## Ag10PtAu in Fmmm, No. 69, +3% isotropic strain within the (100) plane
DFT-r2SCAN results
lowest Γ-point phonon frequency excluding acoustic modes (imaginary reported as negative): 36.80 1/cm

## Ti2RhPtGa2 in P-6m2, No. 187, +0.8% isotropic strain within the (0001) plane
DFT-PBEsol results
lowest Γ-point phonon frequency excluding acoustic modes (imaginary reported as negative): 38.93 1/cm

## tellurium in P3121, No. 152, under uniaxial strain of +0.5% in the [0001] direction
DFT-PBEsol results
remark: doubtful: it relaxed to a cell whose proportions differ from the given one's by over 8%
lowest Γ-point phonon frequency excluding acoustic modes (imaginary reported as negative): 81.04 1/cm

## HfRhNiCu in Pmmm, No. 47, +0.8% isotropic strain within the (001) plane
DFT-HSE06 results
lowest Γ-point phonon frequency excluding acoustic modes (imaginary reported as negative): 124.7 1/cm

## TaRhPb in F-43m, No. 216
PET-OMat-S (machine-learned potential) results
lowest Γ-point phonon frequency excluding acoustic modes (imaginary reported as negative): 133.1 1/cm

## ScAgCd2 in Fm-3m, No. 225, -0.8% isotropic strain within the (111) plane
DFT-PBEsol results
lowest Γ-point phonon frequency excluding acoustic modes (imaginary reported as negative): 108.7 1/cm

## indium antimonide in P4/nmm, No. 129
HSE06+D3(BJ) results
lowest Γ-point phonon frequency excluding acoustic modes (imaginary reported as negative): 48.77 1/cm

## Ag2CdGeSe3Te in Cm
DFT-PBEsol results
lowest Γ-point phonon frequency excluding acoustic modes (imaginary reported as negative): 25.38 1/cm

## ZnHg3TeSe3 in Cm
PET-OMat-S (machine-learned potential) results
lowest Γ-point phonon frequency excluding acoustic modes (imaginary reported as negative): 22.81 1/cm

## cinnabar-type HgSe in P3221, +1.5% biaxial strain in the (11-20) plane
DFT (LDA) results
lowest Γ-point phonon frequency excluding acoustic modes (imaginary reported as negative): 26.13 1/cm

## SrCdBiF in P4/nmm, +2% uniaxial strain along [110], other dimensions held
DFT-PBEsol results
lowest Γ-point phonon frequency excluding acoustic modes (imaginary reported as negative): 33.27 1/cm

## TaVCrRu in P4mm, No. 99
DFT-PBEsol results
lowest Γ-point phonon frequency excluding acoustic modes (imaginary reported as negative): 130.1 1/cm